| formula | case | method | remark | result |
|---|---|---|---|---|
| silicon (100)-(2×1) with each dimer atom bonded to one chlorine, after 6.8 per nm² of the chlorine is replaced by fluorine | one impact of a neutral 25 eV Ar atom, incident along the normal, aimed at a point 0.1 Å from the highest Si atom, on a line that passes 0.59 Å from F 1.5 Å above the top and 0.10 Å from Si at the top, slab at 0 K | r²SCAN molecular dynamics | one trajectory, not a mean | end-of-run kinetic energy of the non-escaping atoms at t = 389 fs 6.70 eV; increase in potential energy at the end of the 389 fs run 9.44 eV; energy extracted by the damping forces emulating the rest of the solid over the whole 389 fs run 8.08 eV |
| amorphous phase of In-Ga-Zn-O with 3:2:1 cation stoichiometry | O atom (bonded to 2 In and 1 Ga at 1.87 to 2.20 Å), defect-free, quenched sample 7 | LAK on r²SCAN geometries | such values missed their lab check; a learned potential made the glass | ¹⁷O QCC (C_Q) 4.40 MHz |
| single interstitial Co atom in a-Ta2O5 | charge +3, mean over cells' lowest sites | r2SCAN | this method missed its lab check; a learned potential made the glass | first-neighbour distance of the Co atom 1.80 Å |
| amorphous In-Zn oxide (In:Zn = 5:1) | O atom (bonded to 3 In; 2.85 Å from the defect) at interstitial H (charge -1; as H on metal; nearest metals In at 1.9 Å, In at 2.0 Å, Zn at 2.7 Å, In at 2.9 Å and In at 3.5 Å) | r2SCAN | such values missed their lab check; a learned potential made the glass; usually not the lowest form at this charge; includes a lasting rearrangement of the glass | ¹⁷O QCC (C_Q) 4.51 MHz; η (EFG) 0.31 |